Formula	Symmetry	System	Method	Remark	Result
Ru3GaAl2	Cmmm	neutral Ru vacancy (next to 6 Al and 2 Ga), 24-atom cell	GGA-PBEsol	-	density of states within about 0.4 eV of the Fermi level 0.764 states/eV per atom
NiCu5In2	P4/mmm	-	LDA	-	density of states within about 0.4 eV of the Fermi level 0.391 states/eV per atom
IrSn2	Fm-3m	chromium atom occupying a tin lattice site, 1 in 16	BLYP	-	density of states within about 0.4 eV of the Fermi level 0.468 states/eV per atom; spin polarisation near the Fermi level 4.36 %; net spin moment of the cell 2.662 μB; largest spin moment on one atom 3.032 μB
CaIrAl4Si2	P4/mmm	tantalum atom occupying a calcium lattice site, 1 in 4	r2SCAN+SOC	-	density of states within about 0.4 eV of the Fermi level 0.309 states/eV per atom
La4BiTe7	P-4m2	neutral La vacancy (next to 9 Te), 24-atom cell	HSE	-	density of states within about 0.4 eV of the Fermi level 0.323 states/eV per atom
Ti5Ru8Al3	P2/m	gallium atom occupying an aluminum lattice site (site 2 of 2), 1 in 6	r²SCAN	-	density of states within about 0.4 eV of the Fermi level 0.403 states/eV per atom
PtAu3	P-6m2	cobalt atom occupying a platinum lattice site, 1 in 9	LDA	doubtful	density of states within about 0.4 eV of the Fermi level 0.502 states/eV per atom
Pd4Ga3Ge	R3	-	GGA-PBEsol	-	density of states within about 0.4 eV of the Fermi level 0.238 states/eV per atom
Al4Zr2C5	C2/m	-	HSE	-	density of states within about 0.4 eV of the Fermi level 0.106 states/eV per atom
Pd5BiAs	P4/mmm	neutral bismuth-on-palladium antisite (11-fold site), 28-atom cell	v2-sregTM	-	density of states within about 0.4 eV of the Fermi level 0.528 states/eV per atom
Co6BSi2	P-62m	-	OFR2	-	density of states within about 0.4 eV of the Fermi level 0.945 states/eV per atom; spin polarisation near the Fermi level -51.50 %; largest spin moment on one atom 1.075 μB
Sr2PtAuN	P4/mmm	neutral Au vacancy, 30-atom cell	vdW-DF3-opt1	-	density of states within about 0.4 eV of the Fermi level 0.461 states/eV per atom